According to RPBE//rev-vdW-DF2, the Pt(CH3)F5 + H → PtF5 + CH4 reaction with all species adsorbed on Pt(111) (remark: the saddle is only one stage's, and another may be higher; DFT didn't follow the whole path) has an activation barrier from the separately adsorbed reactants of 2.01 eV.

At the RPBE//rev-vdW-DF2 level, SiH2I2* → SiH2I* + I* on the Si-terminated TaSi2(10-12) surface with 3.9 N(CH3)2/nm² preadsorbed (1.53 nm² cell) (remark: the layer rearranges into a higher form than its reference, and a lower one may exist; only an estimate, as no saddle converged; it binds differently on the clean surface) shows an energy of the transition state less that on the clean surface, both relative to the gas of 2.53 eV.

At the HISS level, an N vacancy near the interface of pseudomorphic Al0.5Ga0.5N on GaN(0001) (6.1 Å into the Al0.5Ga0.5N from interface 1, the Ga face, (0001), of GaN against Al0.5Ga0.5N, at a site bonded to 2 Al + 2 Ga) (remark: one site in one model; a metastable level in HSE06; the same calculation in HSE06 missed its lab check) shows a transition level above valence band of GaN (+3/+2) of 1.01 eV and a transition level above valence band of GaN (+2/+1) of 0.97 eV.

According to RPBE//r2SCAN+rVV10, a neutral Te atom on Si's site in H-terminated Si(001)-(2×1) under −1.5% in-plane strain (2.29 nm² cell) (remark: r2SCAN+rVV10 missed its lab check) has a segregation energy from the ninth atomic layer to the top atomic layer, with that site's H gone to the gas as ½ H2 (negative if favourable) of -1.63 eV.

According to RPBE//rev-vdW-DF2, the reaction SiCl4* → SiCl3* + Cl* on Ni-terminated δ-Ni2Si(100) (axes b < a < c) precovered with 3.8 SiCl per nm² (1.05 nm² cell) (remark: the saddle is mainly another motion than the bond's breaking; the clean surface's value is doubtful) has an energy of the transition state less that on the clean surface, both relative to the gas of 0.44 eV.

At the r2SCAN level, Ag on Hf's site in HfZrO4 (Pc) (net spin 2 μB at charge +1 and 1 μB at charge 0, in a metastable form at charge 0) (remark: the same atoms are lower as another defect; the spin is unsure; one charge would lose its carrier to a band) shows a mass-weighted displacement ΔQ between the charge states (+1/0) of 2.41 amu^½ Å and a largest displacement of an atom between the charge states (+1/0) of 0.14 Å.

At the r2SCAN+rVV10 level, the reaction O(surface) + 1/2 S2(g) → S(surface) + 1/2 O2(g) on initially bare MgO(100) after substitution of 2.8 O/nm² by S (1.41 nm² cell) (remark: not checked against measurements) shows a mean reaction energy (from zero up to this coverage) of 2.00 eV.

According to RPBE//rev-vdW-DF2, the elementary step AlCl3* → AlCl2* + Cl* on CoAl(110) (Al/Co termination, CH2CHCH2 precoverage 3.3 nm⁻²) (0.91 nm² cell) (remark: the barrier may be too high, as the path starts above the reactants' lowest state; the saddle has no imaginary mode on a rigid slab; the layer rearranges into a higher form than its reference, and a lower one may exist) has an activation barrier from the adsorbed reactant of 0.69 eV and an energy of the transition state relative to the gas-phase reactant of 0.04 eV.

According to RPBE on r2SCAN geometries, the recoil ejection of SiF(OH) from the surface of reconstructed a-SiO2 surface with OH, further modified with 0.7 HF per nm² (kick along the outward normal to the group SiF(OH) as a whole, which has 2 Si-O bonds to the surface and whose Si lies 2.58 Å below the highest atom, 1.45 nm² cell at 0 K) (remark: not checked against measurements; a learned potential made the glass) has a frozen-atom removal energy (to take neutral SiF(OH) far away with every atom frozen) of 9.63 eV.

According to r2SCAN+rVV10 on r2SCAN geometries, Ag_i in amorphous La2Si2O7 (charge +1, Fermi level at mid-gap, mean over cells' lowest sites) (remark: not checked against measurements; a learned potential made the glass; the glass settled further in some cells) has a solution energy (against bulk Ag) of 0.92 eV and a solution energy (against a free Ag atom) of -2.25 eV.

At the rev-vdW-DF2//r2SCAN+rVV10 level, the etch step (*Ge)2(*GeH)Ge(OH) + HF(g) + HF(g) → (*Ge)(*GeH)GeF(OH) + *GeH + HF(g) (HF breaking the Ge-Ge back bond, with a second HF as the proton's relay) on Ge(100)-2×1 with each dimer capped by one OH and one H and all OH aligned along one side of the row (at the Ge that starts bonded to O at 1.80, Ge at 2.44, Ge at 2.45 and Ge at 2.52 Å, whose 2.44 Å bond breaks, 1.28 nm² cell) (remark: not checked against measurements) shows a co-adsorption energy of both molecules before reaction (negative if bound) of -1.63 eV, a reaction energy (from the separated reactants to the separated products) of -0.06 eV, a reaction energy (from the separated reactants to the separated products, at the best site found) of -0.13 eV, a reaction energy (from the separated reactants to the adsorbed products, before desorption) of -0.62 eV and a desorption energy of the gaseous product of 0.56 eV.

According to r2SCAN, the Be_In-P_In complex in ZB InP (charge 0, Cs symmetry, local vibrational mode: the 12th highest of 13 found about its light atoms, in a phonon gap) (remark: its lab check passed, but had no case like this; further local modes may be missing) has a harmonic wavenumber of 197 cm-1.

According to harmonic transition-state theory on r2SCAN+rVV10//rev-vdW-DF2, the reaction IrO(EtCp)* → IrO* + (EtCp)* on Ir(211) (remark: the same calculation in rev-vdW-DF2 missed its lab check on barriers; an adsorbate's ring lies on the surface, and has nearly left its metal; no saddle, as the path falls straight to the products) has a log10 of the forward rate constant in s⁻¹ (200 °C) of 12.2, a log10 of the forward rate constant in s⁻¹ (300 °C) of 12.3 and a log10 of the forward rate constant in s⁻¹ (400 °C) of 12.3.

According to r2SCAN, a free-standing (101) slab, 1.19 nm thick, of MoSi2 (I4/mmm) (12 atomic layers, both faces Si-terminated and cut 0.99 Å above the next Mo layer, with 7.4 Cl atoms/nm² adsorbed in an ordered layer on the top face) (remark: not checked against measurements; the adsorbed atoms are so close that they probably repel and overlap) has an adsorption energy per Cl atom (against ½ Cl2, negative if bound, without zero-point energy) of -2.44 eV.

According to HSE06 ΔSCF on r2SCAN geometries, the Cl_C-Si_C complex in 4H-CSi (4H polytype, charge +1, on the C site with 4 Si at 1.88 to 1.90 Å and the C site with 4 Si at 1.89 Å, atom: Cl with 4 Si at 2.23 to 2.65 Å, part of the defect) (remark: such values missed their lab check, which had only other elements) has a core-level Cl 2p binding-energy shift (relative to Cl on C's site at charge +3) of -1.20 eV.

At the r2SCAN+rVV10 + harmonic transition-state theory on rescaled r2SCAN geometries and vibrations level, fluorine interstitial migration in AlCTi2 (P6_3/mmc) (in the slowest direction, along [001]) (remark: not checked against measurements; one saddle of the network is mostly a move of host atoms, with an assumed prefactor) shows a log10 of the diffusivity in m²/s (100 °C) of -76.3, a log10 of the diffusivity in m²/s (400 °C) of -44.7, a log10 of the diffusivity in m²/s (800 °C) of -30.0, an activation energy of diffusion (Arrhenius slope at 400 °C) of 5.24 eV and a log10 of the diffusion prefactor D0 in m²/s (400 °C) of -5.4.

According to ωB97X-D3(BJ), gaseous Sn(CH3NCH2)(N(CH3)2)3 has a dipole moment of 1.16 D.

According to optB88-vdW//rev-vdW-DF2, the reaction SiHCl3* → SiCl3* + H* on Si-terminated NbSi2(10-12) precovered with 6.5 Br per nm² (1.53 nm² cell) (remark: the same calculation in rev-vdW-DF2 missed its lab check on clean surfaces' barriers; the barrier may be too high, as the path starts above the reactants' lowest state; the surface itself rearranges; the layer rearranges into a higher form than its reference, and a lower one may exist; the clean surface's value is doubtful) has an energy of the transition state less that on the clean surface, both relative to the gas of 1.30 eV.

According to PBEsol on r2SCAN geometries, Ga_N in NTa (P-62m) (rich limits set by the pure elements or spontaneous vacancies, ignoring other compounds) (remark: not checked against measurements; may not be converged with the cell's size) has a solution energy (Ta-rich, Ga from bulk Ga) of 5.13 eV and a solution energy (N-rich, Ga from bulk Ga) of 7.82 eV.

According to harmonic transition-state theory on optB88-vdW//rev-vdW-DF2, fluorine transfer from adsorbed SiFN(CH3)2 to the Si-terminated HfSi(210) surface (b < c < a setting) to form adsorbed SiN(CH3)2 (remark: the same calculation in rev-vdW-DF2 missed its lab check on barriers) has a log10 of the forward rate constant in s⁻¹ (200 °C) of 7.5, a log10 of the forward rate constant in s⁻¹ (300 °C) of 8.5, a log10 of the forward rate constant in s⁻¹ (400 °C) of 9.2 and a log10 of the backward rate constant in s⁻¹ (300 °C, per site at unit coverages) of 6.5.

At the rev-vdW-DF2 level, monolayer HfSe2 on a polar monolayer of α-In2Se3-type In2Te3 (2×2 on √3×√3 cells, rotated by 30°, the polar layer strained to fit, the polar layer's dipole away from HfSe2, which lies on its sixfold side) (remark: not checked against measurements; sensitive to the choice of valence shells) shows an interlayer binding energy of 15.07 meV/Å² and an interlayer spacing between the facing atomic planes of 3.390 Å.

At the r2SCAN level, BeTe (F-43m) (in tension along [100], other stresses relaxed) (remark: past the first instability in r2SCAN) shows a transverse strain (perpendicular to the load and to [010], at 45% tensile strain) of -3.1 %, a transverse strain (perpendicular to the load and to [010], at 47.5% tensile strain) of -3.2 %, a transverse strain (perpendicular to the load and to [010], at 50% tensile strain) of -3.2 % and a transverse strain (perpendicular to the load and to [010], at 52.5% tensile strain) of -3.7 %.

At the PBEsol on HSE06 geometries level, the O_N-Ti_Al complex in wurtzite AlN (P6_3mc) (charge -1, spin 3/2, about C1 symmetry, nucleus: Al with 4 N at 1.87 to 1.90 Å, 5.3 Å from the atom with the most spin) shows a quadrupole coupling eQVzz/h of ²⁷Al of 2.40 MHz and a net spin on the atom (in its Voronoi cell) of 0.011 electrons.

According to optB88-vdW//rev-vdW-DF2, the reaction CH3CHCH2* → CH3CHCH* + H* on Si-terminated CoSi2(111) precovered with 16.1 Si per nm² (1.12 nm² cell) (remark: the same calculation in rev-vdW-DF2 missed its lab check on clean surfaces' barriers; the barrier may be too high, as the path starts above the reactants' lowest state) has an activation barrier from the adsorbed reactant of 1.69 eV, a reverse activation barrier from the separately adsorbed products of 1.43 eV, an energy of the transition state relative to the gas-phase reactant of 0.45 eV and an energy of the transition state less that on the clean surface, both relative to the gas of 0.33 eV.

According to transition-state theory on HSE06-D3(BJ)//r2SCAN+rVV10, the reaction Pb (adatom) + Si (top layer) → Pb (top layer) + Si (adatom) (an adatom's exchange into the top layer) on clean Si(001)-2×1, strained by +1.5% in its plane (2.44 nm² cell) (remark: not checked against measurements; a bare dimer is flat rather than buckled in some state; a structure isn't fully relaxed; its electronic state is in doubt; on this stretched face a flat dimer may be lower) has a log10 of the rate constant of crossing the barrier in s⁻¹ (400 °C) of -1.2, a log10 of the rate constant of crossing the barrier in s⁻¹ (600 °C) of 2.1, a log10 of the rate constant of crossing the barrier in s⁻¹ (800 °C) of 4.2 and a log10 of the rate constant of crossing the barrier in s⁻¹ (1000 °C) of 5.6.

According to HSE06 (partly with r2SCAN force constants) + T-matrix and Boltzmann transport, Ir_Ge in zinc blende GeSi (ordered model, neutral, 1 unpaired electron) (remark: the same calculation in r2SCAN missed its lab check; leaves out scattering by the defect's spin or reorientation; from a small supercell, whose images affect the defect strongly; the real, disordered material conducts heat much less well) has a threshold defect concentration (lowering the lattice thermal conductivity at 300 K by 10%) of 5.7e+17 cm⁻³ and a threshold defect concentration (lowering the lattice thermal conductivity at 300 K by 50%) of 1.4e+19 cm⁻³.

At the r2SCAN+rVV10 level, the reaction W-O + H2 → W-H + H-O of one molecule with one W-O bond in amorphous-phase WO3 (at one 1.7 Å bond picked for a low product, with the attacked W bonded to 4 O, and the leaving O to 1 W, at the transition state) (remark: a learned potential made the glass; its cells are open ones, with large voids; reducing the cations instead may be far more favourable; the attacked bond doesn't fully break) shows a Bader charge of the attacked W of 2.88 e, a Bader charge of the leaving O of -0.96 e, a Bader charge of the molecule's attacking H of -0.36 e and a Bader charge of the transferred H of 0.47 e.

According to r2SCAN+rVV10, Ni_i in AlGaSb2 (P-4m2) (an ordered alloy) has a Bader charge of the Ni atom (defect charge +1) of -0.29 e and a Bader charge of the Ni atom (defect charge 0) of -0.40 e.

According to LAK on r2SCAN geometries, InN (P63mc) with Ge on 2.78% of the In sites (8.9×10²⁰ cm⁻³) (periodic array of neutral dopants, at the undoped r2SCAN lattice, no spin-orbit coupling) (remark: the same calculation in HSE06 missed its lab check) has a calculated change in the band gap on doping (between the host-like band edges) of -0.054 eV.

According to r2SCAN, the As_N-Cd_Ga complex in wurtzite GaN (P6_3mc) (charge +1) has a Bader charge of N (mean over 3 atoms 2.6 Å from the defect's centre) of -1.51 e, a Bader charge of Ga (mean over 3 atoms 2.9 Å from the defect's centre) of 1.44 e, a Bader charge of Ga (mean over 3 atoms 3.9 Å from the defect's centre) of 1.61 e, a Bader charge of N (one atom 3.9 Å from the defect's centre) of -1.61 e, a Bader charge of N (mean over 3 atoms 4.3 Å from the defect's centre) of -1.57 e and a Bader charge of Ga (one atom 4.4 Å from the defect's centre) of 1.62 e.

According to r2SCAN, K_Ga in AlGa3P4 (P-43m) (an ordered alloy) has a distance from the K atom to its nearest neighbour, P (charge 0) of 2.77 Å, a displacement of the K atom from the lattice site (charge 0) of 0.71 Å, a distance from the K atom to its nearest neighbour, P (charge -1) of 2.75 Å, a displacement of the K atom from the lattice site (charge -1) of 0.81 Å, a distance from the K atom to its nearest neighbour, P (charge -2) of 2.81 Å and a displacement of the K atom from the lattice site (charge -2) of 0.68 Å.

At the r2SCAN level, an O atom (bonded to 2 In and 2 Ga; 3.87 Å from the defect) at interstitial H (charge +1; as a hydroxyl; nearest metals Ga at 2.2 Å, In at 2.6 Å, In at 3.0 Å, Ga at 3.1 Å and In at 3.2 Å) in amorphous In-Ga oxide (In:Ga = 3:1) (remark: not checked against measurements; a learned potential made the glass; without the cell's charged background, about 0.2 eV higher per unit of positive charge; with the core hole its sign may differ) shows an initial-state O 1s binding-energy shift (relative to its element's mean in the defect-free film) of 0.06 eV and an initial-state O 1s binding-energy shift (relative to the same atom without the defect) of 0.28 eV.